Simulation summary

A (110)-oriented surface of half-Heusler LuAuSn (film 9.3 angstroms in thickness) was studied in DFT (PBEsol), where its work function Φ equals 4.05 eV. A (010) slab of TiMo (thickness ≈ 9 Å, indexed as {110} in the underlying cubic cell, Ta substituted for the outermost Ti) was studied in DFT-LDA, where its work function Φ equals 5.05 eV. The (11-20) surface of TiNbRu4Al2 (R-3m) (4.3 Å film) was studied in DFT (r2SCAN), where its work function Φ equals 4.60 eV. A nanosheet of TiSSe was studied in DFT (PBE) (remark: doubtful), where its work function Φ equals 5.38 eV. When Cs (Im-3m) is measured, the work function is 1.94 eV (approximate, photoelectric threshold). A (0001)-oriented surface of hcp caesium (film 4.4 angstroms in thickness) was studied in DFT-LDA, where its work function Φ equals 2.63 eV. Within DFT (r2SCAN), a (010)-oriented surface of orthorhombic TiW2 (Cmmm) (film 13.5 angstroms in thickness) is found to have a work function Φ of 4.63 eV. As measured, Mo2C (phase not stated) has a work function of 4.74 eV. A (010)-oriented surface of orthorhombic molybdenum hemicarbide (film 12.0 angstroms in thickness) was studied in DFT-LDA, where its work function Φ equals 4.46 eV. When WSi2 (I4/mmm) is measured, the work function is 4.7 eV (approximate mid-value of reported values). Within DFT (PBE), a (110)-oriented surface of tetragonal tungsten silicide (film 6.9 angstroms in thickness) is found to have a work function Φ of 4.34 eV. The (11-20) surface of V2MnCoSb2 (R3m) (4.1 Å film) was studied in DFT-LDA (remark: doubtful), where its work function Φ equals 4.28 eV. Within DFT-LDA, the (100) surface of IrNiSi2 (Pmn21) (5.2 Å film) is found to have a work function Φ of 5.07 eV. Within DFT (PBE), a (100)-oriented surface of tetragonal iridium dioxide (P4_2/mnm) (film 11.2 angstroms in thickness) is found to have a work function Φ of 6.04 eV. Within DFT (r2SCAN), a (10-10)-oriented surface of α-ditantalum carbide (P-3m1) (film 8.0 angstroms in thickness) is found to have a work function Φ of 3.75 eV.